| Crystal | Symmetry | System | Theory | Remark | Result |
|---|---|---|---|---|---|
| InGaZnO4 (amorphous, surface OH: 6.9 nm⁻²) | - | band of the Ga-O stretch of OH bonded to Ga (mixed with the bend of OH bonded to two Zn; the lower in wavenumber of 2 such; 2 modes per cell) at the reacting site before the step O-H* + AlMe3 → O-AlMe2* + CH4, cell covering 1.2 square nanometres | DFT-PBEsol | such values missed their lab check in r2SCAN+rVV10; one small patch, and a learned potential made the glass | harmonic vibrational frequency (intensity-weighted average) 615 cm-1 |
| N_O near the a-Al2O3/a-InGaZnO4 interface | - | z = 5.2 Å into a-Al2O3 (z = 0 at interface 2), bonding neighbors: 3 Al | TASK | one site in one model; a nearby site is lower; a lower state of another sort isn't counted; includes a wider rearrangement of the stack; not converged with the cell's size; an unsure charge correction; the same calculation in HSE06 missed its lab check | defect effective U parameter centered on charge state +4 1.71 eV; defect effective U parameter centered on charge state +3 -1.22 eV |
| amorphous In-Ga oxide (In:Ga = 1:2) | - | O atom (bonded to 2 In and 2 Ga at 1.95 to 2.39 Å), defect-free, quenched sample 3 | LAK on r²SCAN geometries | such values missed their lab check; a learned potential made the glass | NQCC C_Q for ¹⁷O -2.39 MHz |
| layered hexagonal (held flat) AlN with Y on 25% of the cation sites, with the dopants confined to every second basal plane | - | stress-free, Al36Y12N48 cell | r²SCAN+rVV10 | not checked against measurements | cell parameter a 3.566 Å; unit-cell edge c 4.275 Å |
| Ga2O3 in the amorphous state | - | O atom (bonded to 3 Ga; 3.68 Å from the defect) (the higher in coupling of 2 such) at an O vacancy (charge 0; the missing O was bonded to 4 Ga; nearest metals Ga at 2.0 Å, Ga at 2.1 Å, Ga at 2.3 Å, Ga at 2.3 Å and Ga at 3.1 Å) | HSE06 on r²SCAN geometries | such values missed their lab check; a learned potential made the glass | NQCC C_Q for ¹⁷O 5.56 MHz |
| gaseous CH2CCHNH2 | - | 10 Pa in 100 Pa of N2 | unimolecular rate theory on ωB97M-V//PBE0-D3(BJ) | this method missed its lab check on main-group rates; faster routes may be missing | decadic logarithm of the maximum total rate coefficient for single-step unimolecular decomposition in s⁻¹ at 100 °C -27.7; decadic logarithm of the maximum total rate coefficient for single-step unimolecular decomposition in s⁻¹ at 200 °C -18.0; decadic logarithm of the maximum total rate coefficient for single-step unimolecular decomposition in s⁻¹ at 300 °C -11.8; decadic logarithm of the maximum total rate coefficient for single-step unimolecular decomposition in s⁻¹ at 400 °C -7.6; T(k_tot,upper = 0.01 s⁻¹) for one-step unimolecular decomposition 620 °C |
| a-Si3N4 surface (4.3 NH2 nm⁻², 4.3 NH nm⁻²) | - | band of the symmetric N-C stretch of CH3 bonded to N (mixed with the rock of CH3 bonded to N; the higher in wavenumber of 2 such; 2 modes per cell) at the reacting site after the step N-H* + Hf(NMe2)4 → N-Hf(NMe2)3* + HNMe2, cell covering 1.2 square nanometres | r²SCAN+rVV10 | one small patch, and a learned potential made the glass; the product may have lower forms | mean internuclear distance r of the bonds taking part in the stretch 1.449 Å; longitudinal Cartesian force constant between the bonded atoms 20.1 eV/Å²; relative contribution of the named vibration to the band 70 % |
| niobium mononitride | Fm-3m, no. 225 | under uniaxial strain perpendicular to (111), in-plane lattice parameters fixed | DFT-PBEsol | not checked against measurements; in r2SCAN the structure is unstable, or nearly so, even before it's strained; another distortion may set in much earlier; earlier instabilities weren't tested | ideal strength under uniaxial strain (first maximum of the true stress) 85.6 GPa; engineering tensile strain at peak stress 54 % |
| elementary step H2O* → OH* + H* on CH2CHCH2-covered Ir(111) with 2.9 preadsorbed CH2CHCH2 per nm² | - | 1.03 nm² of surface per periodic cell | r²SCAN+rVV10//rev-vdW-DF2 | the same calculation in rev-vdW-DF2 missed its lab check on clean surfaces' barriers; it binds differently on the clean surface | ETS(covered) − ETS(clean), both relative to the gas phase -0.05 eV |
| amorphous In-Zn-O with In:Zn = 1:5 | - | O atom (bonded to 4 Zn; 3.33 Å from the defect) at an O vacancy (charge +2; the missing O was bonded to 1 In and 3 Zn; nearest metals Zn at 2.2 Å, In at 2.3 Å, Zn at 2.3 Å, Zn at 2.5 Å and Zn at 3.3 Å) | HSE06 on r²SCAN geometries | such values missed their lab check; a learned potential made the glass | NQCC C_Q for ¹⁷O 0.67 MHz |
| bilayer of SnSSe (S-Sn-Se from the bottom) on HfSe2 in AbC BaC stacking | - | site order bottom to top, uppercase = anion, coherently strained layers | DFT (LDA) | not checked against measurements; rough, as the gap is nearly or fully closed | vacuum-aligned VBM (upper-side vacuum) -5.472 eV; EC − E_vac,top -5.347 eV |
| AlInP2 | P-4m2, no. 115 | Mo(In) center | DFT-r2SCAN | - | Bader charge of the Mo atom in charge state +1 1.09 e |